Computed values

With HISS, we obtain for CaZnGa2Al (#119) a computed band gap of 0.0 eV.
With PBEsol+DMFT, we obtain for Hf2RhZn (#123) a computed band gap of 0.0 eV.
With HISS+SOC, we obtain for RbHgInF6 (#149) a computed band gap of 5.8 eV.
With HSE06, we obtain for ordered Na0.5Li0.5InSe2 (#82) (keeping the NaLiGa2Se4 lattice) a computed band gap of 2.7 eV.
With rev-vdW-DF2, we obtain for ScPt2Zn (#139) a computed band gap of 0.0 eV.
Calculations on ordered In0.2Al0.8Sb0.2As0.8 (#160) with HSEsol+SOC yield a computed band gap of 1.1 eV.
Calculations on TaTiV2N4 (#25) with HSE06 yield a computed band gap of 0.0 eV.
As measured, SnS (Pnma) has a band gap of 1.08 eV (orthorhombic). Calculations on α-tin monosulfide (#62) with PBEsol (remark: doubtful: it relaxed to a cell whose proportions differ from the given one's by over 8%) yield a computed band gap of 0.5 eV.